Simulation summary

Within HSE06 (relaxed in HSE06) + transition-state theory with r2SCAN prefactors, a-Ga2O3:H_i (180-atom model no. 7) (remark: a learned potential made the glass; the activation energy is too high, to judge by measurements) is found to have a common logarithm of the pre-exponential diffusion constant D₀ in cm² s⁻¹, charge state +1, 100 to 400 °C of -1.8. Within HISS + transition-state theory with r2SCAN prefactors, an O vacancy in amorphous In-Zn oxide (In:Zn = 2:1) (168-atom sample no. 2) (remark: a learned potential made the glass; not checked against measurements) is found to have a common logarithm of the pre-exponential diffusion constant D₀ in cm² s⁻¹, charge state +2, 100 to 400 °C of 0.0. an O vacancy in amorphous Ga-Zn oxide (Ga:Zn = 2:1) (168-atom sample no. 7) was studied in HISS + transition-state theory with r2SCAN prefactors (remark: a learned potential made the glass; not checked against measurements; corrected for the glass's own relaxation), where its common logarithm of the pre-exponential diffusion constant D₀ in cm² s⁻¹, charge state +2, 100 to 400 °C equals -1.6. Within HSE06 (relaxed in HSE06) + transition-state theory with r2SCAN prefactors, interstitial H in amorphous In-Ga-Zn oxide (In:Ga:Zn = 3:2:1) (174-atom sample no. 4) (remark: a learned potential made the glass; the activation energy is too high, to judge by measurements) is found to have a common logarithm of the pre-exponential diffusion constant D₀ in cm² s⁻¹, charge state +1, 100 to 400 °C of -1.8. H_i defect in amorphous In-Ga-Zn oxide, cation ratio In:Ga:Zn = 4:1:1 (174-atom model no. 4) was studied in HSE06 (relaxed in HSE06) + transition-state theory with r2SCAN prefactors (remark: a learned potential made the glass; the activation energy is too high, to judge by measurements), where its common logarithm of the pre-exponential diffusion constant D₀ in cm² s⁻¹, charge state +1, 100 to 400 °C equals -0.2. Within HISS + transition-state theory with r2SCAN prefactors, interstitial hydrogen in amorphous InGaZnO4 quenched at 270 K/ps (168-atom model no. 3) (remark: a learned potential made the glass; the activation energy is too high, to judge by measurements) is found to have a common logarithm of the pre-exponential diffusion constant D₀ in cm² s⁻¹, charge state +1, 100 to 400 °C of -1.0.